Simulation summary

Sc2Mn2CSi2 (I4/mmm)
functional: DFT (LDA)
DOS within ~0.2 eV of EF: 0.884 states/eV per atom
spin polarization ratio near the Fermi energy: 18.98 %
largest atomic spin magnetic moment: 2.185 Bohr magnetons

CaRhSb2 (P4/nmm)
functional: DFT (LDA)
remark: doubtful
DOS within ~0.2 eV of EF: 0.723 states/eV per atom

Fe3B2 (P4/mbm), (101) face, film thickness 6.3 Å
functional: DFT-PBEsol
DOS within ~0.2 eV of EF: 0.792 states/eV per atom
spin polarization ratio near the Fermi energy: -26.98 %
largest atomic spin magnetic moment: 2.321 Bohr magnetons

Ni2CuIn2, (11-20) film, about 8 Å thick (on the ordered crystal's own axes), with Al for the outermost In
functional: DFT (r2SCAN)
remark: doubtful
DOS within ~0.2 eV of EF: 0.562 states/eV per atom

Zr6N2O (Pnnm), (001) face, film thickness 9.7 Å
functional: DFT (LDA)
DOS within ~0.2 eV of EF: 0.728 states/eV per atom

MgNi5P2 (Immm), (010) face, film thickness 6.4 Å
functional: DFT (r2SCAN)
DOS within ~0.2 eV of EF: 0.872 states/eV per atom

LaOsGe3 (I4mm), (100) surface, 8.8 Å film
functional: rMS-RPBEl
remark: doubtful
DOS within ~0.2 eV of EF: 0.515 states/eV per atom

Pd5Al2 (C2/c), (001) face, film thickness 7.1 Å
functional: BEEF-vdW
DOS within ~0.2 eV of EF: 0.379 states/eV per atom

V2NiCu (P4/mmm), (110) face, film thickness 3.5 Å
functional: DFT (LDA)
DOS within ~0.2 eV of EF: 1.736 states/eV per atom

Hf4Sb2AsP (P-3m1), (11-20) face, film thickness 9.5 Å
functional: DFT-PBEsol
DOS within ~0.2 eV of EF: 0.461 states/eV per atom

ytterbium nickel borocarbide (I4/mmm), (100) face, film thickness 3.5 Å
functional: DFT-PBEsol
DOS within ~0.2 eV of EF: 0.966 states/eV per atom

Y3AsS2 (Immm)
functional: HSEsol
DOS within ~0.2 eV of EF: 0.324 states/eV per atom

ZrV2Te6 (C2/m), sheet, 2 layers
functional: MS0
remark: doubtful: the cells may differ in a second way, such as a distortion that only some of them made, so their differences needn't come from the stated change
DOS within ~0.2 eV of EF: 0.429 states/eV per atom
spin polarization ratio near the Fermi energy: 55.03 %
largest atomic spin magnetic moment: 1.664 Bohr magnetons

Sc4Co (I4/m), (101) face, film thickness 5.9 Å
functional: hybrid DFT (HSE06)
DOS within ~0.2 eV of EF: 0.573 states/eV per atom

CaMg5Ag2 (Immm), (010) face, film thickness 13.0 Å
functional: hybrid DFT (HSE06)
DOS within ~0.2 eV of EF: 0.491 states/eV per atom

Ti5In (P-62m), (10-10) face, film thickness 13.1 Å
functional: r²SCAN+SOC
DOS within ~0.2 eV of EF: 1.230 states/eV per atom

TaNb11, (001) slab, film thickness ~15 Å
functional: rev-vdW-DF2
DOS within ~0.2 eV of EF: 1.107 states/eV per atom

Ta4W5Mo (P4/mmm), (110) surface, 6.8 Å film
functional: DFT-PBEsol
DOS within ~0.2 eV of EF: 0.966 states/eV per atom

K2AgVCl6 (P-3m1), (10-10) face, film thickness 17.8 Å
functional: DFT-PBEsol
DOS within ~0.2 eV of EF: 0.733 states/eV per atom
spin polarization ratio near the Fermi energy: 100 %
largest atomic spin magnetic moment: 1.795 Bohr magnetons

AlCu, (010) slab, thickness ≈ 8 Å, indices referred to the ordered cell, Sn substituted for the outermost Al
functional: DFT-PBEsol
DOS within ~0.2 eV of EF: 0.300 states/eV per atom

Co2NiGa3 (P4/mmm), (110) face, film thickness 5.9 Å
functional: DFT-PBEsol
DOS within ~0.2 eV of EF: 0.906 states/eV per atom

PtAuAgZn (P4mm)
functional: HSEsol+SOC
DOS within ~0.2 eV of EF: 0.230 states/eV per atom
mean magnitude of the group velocity on the Fermi surface: 10.79 10⁵ m/s

Ba2SrZn (P4mm)
functional: DFT (r2SCAN)
DOS within ~0.2 eV of EF: 1.167 states/eV per atom
mean magnitude of the group velocity on the Fermi surface: 3.216 10⁵ m/s

Ti2V2Mn (I4/mmm), (110) face, film thickness 8.5 Å
functional: v2-sregTM
DOS within ~0.2 eV of EF: 1.459 states/eV per atom

Ir2Rh (P-3m1), (0001) face, film thickness 13.2 Å
functional: HISS
DOS within ~0.2 eV of EF: 0.682 states/eV per atom

BaNi2Si (Pmmn), (100) face, film thickness 4.0 Å
functional: DFT (r2SCAN)
remark: doubtful
DOS within ~0.2 eV of EF: 0.444 states/eV per atom

Sr2Ir2Si (C2/c), (010) face, film thickness 9.2 Å
functional: vdW-DF-cx
DOS within ~0.2 eV of EF: 0.606 states/eV per atom

HfRhNiZn (I-4m2), (100) face, film thickness 4.0 Å
functional: TASK
DOS within ~0.2 eV of EF: 0.589 states/eV per atom

AuSn4Sb2 (C2/m)
functional: DFT-PBEsol
DOS within ~0.2 eV of EF: 0.437 states/eV per atom

MoPt2 (Immm), (100) face, film thickness 6.9 Å
functional: rev-vdW-DF2
DOS within ~0.2 eV of EF: 1.119 states/eV per atom

neptunium antimonide (Fm-3m), (001) face, film thickness 15.3 Å
functional: DFT (r2SCAN)
DOS within ~0.2 eV of EF: 1.045 states/eV per atom
spin polarization ratio near the Fermi energy: 96.71 %
largest atomic spin magnetic moment: 3.815 Bohr magnetons

ScRh2Si2 (I4/mmm), (100) face, film thickness 7.9 Å
functional: HSE03
DOS within ~0.2 eV of EF: 0.377 states/eV per atom